amorphous SiO2 surface with OH at an areal density of 4.1 nm⁻², C atom (in C6H16HfN2; bonded to 3 H and N; one of 2 alike) of the adsorbed product of the step O-H* + O-Hf(NEtMe)3* → (O)2Hf(NEtMe)2* + HNEtMe (earlier: Hf(NEtMe)4 binds at O-H and loses NEtMe as HNEtMe), coverage 0.69 per nm² | PBEsol ΔSCF on r²SCAN+rVV10 geometries (remark: not checked against measurements; one small patch, and a learned potential made the glass; the surface is metastable, as it has a lower form; the product may have lower forms) | C 1s binding-energy shift relative to gas-phase Hf(NEtMe)4 (C bonded to 3 H and N), averaged over 4 atoms of this kind: 0.13 eV